Task: estimate the HSE06 result for Sc2CF2 in R-3m.
Answer: calculated smallest valence-to-conduction band separation at the same k-point 2.33 eV

Task: estimate the r2SCAN+rVV10 result for ordered PbBr₀.₅Cl₁.₅ in Pmc2₁.
Answer: calculated smallest valence-to-conduction band separation at the same k-point 3.83 eV

Q: What does r2SCAN give for SrCa2Ti2O7 in Cmc21?
A: The calculated smallest valence-to-conduction band separation at the same k-point is 2.62 eV.

Q: What does HSE06 give for TaAgS₂ in P6₃mc?
A: The calculated smallest valence-to-conduction band separation at the same k-point is 1.00 eV.

Q: What does HSE06 give for PuMgBa₂O₆ in Fm-3m?
A: The calculated smallest valence-to-conduction band separation at the same k-point is 2.72 eV.

Q: What does HSEsol give for ordered In₀.₅Al₀.₅Te in I4/mcm?
A: The calculated smallest valence-to-conduction band separation at the same k-point is 0.13 eV, the calculated Eg (with SOC) is 0.06 eV, the density is 5.62 g/cc and the energy above the convex hull of competing phases is -8 meV per atom.

Q: What does HSE06 give for Pb2InTaO6 in Fm-3m?
A: The calculated smallest valence-to-conduction band separation at the same k-point is 3.73 eV and the density is 9.73 g/cc.

Q: What does HSE06 give for Al₂BiI₇ in P2₁/m?
A: The calculated smallest valence-to-conduction band separation at the same k-point is 1.34 eV.